Simulation summary

aminated (001) surface of monoclinic HfO2 with 3.8 bridging NH2 and 3.8 bridging OH groups per nm², O atom (bonded to H and C; donating an H bond to O) of intact adsorbed hexafluoroacetylacetone (enol), areal coverage of 0.95 per square nanometer by PBEsol ΔSCF on r²SCAN+rVV10 geometries (remark: its lab check passed, but had no case like this; the surface is metastable, as it has a lower form; at best metastable, as a reacted form is lower; a bond of the surface opens) -> O 1s core-level binding energy (CLBE, from the surface's pre-adsorption vacuum level, aligned to one measured peak) 537.42 eV, ΔBE(O 1s) vs. the substrate peak 2.60 eV
α-cristobalite SiO2 (101) with silanol number α_OH = 4.9 nm⁻² (single silanols), surface O atom (bonded to Si, and to Si of the adsorbate; 0.3 Å below the adsorbate-free surface's top heavy atom) beside the adsorbed product of the step O-SiHMe(OEt)* + O3 → O-SiH(OEt)(OOOMe)* (earlier: SiHMe(OEt)2 binds at O-H and loses OEt as EtOH), areal coverage of 0.61 per square nanometer by PBEsol ΔSCF on r²SCAN+rVV10 geometries (remark: its lab check passed, but had no case like this; the product may have lower forms) -> O 1s core-level binding energy (CLBE, from the surface's pre-adsorption vacuum level, aligned to one measured peak) 537.97 eV, ΔBE(O 1s) vs. the substrate peak 0.03 eV